{"formula": "β-Ga₂O₃ film (C2/m phase, (100) orientation, free-standing, 6 cation layers)", "case": "indexed on a 12.2 × 3.0 × 5.8 Å cell, 2×1 cell, with 2 × (O replaced by NH) on each face per 35 Å² cell", "xc": "r2SCAN+rVV10", "remark": "not checked against measurements", "surface stress along the cell's 6.08 Å edge (positive if tensile) [N/m]": 2.26, "surface stress perpendicular to the cell's 6.08 Å edge (positive if tensile) [N/m]": 0.26, "magnitude of the shear surface stress along the cell's 6.08 Å edge [N/m]": 0.00}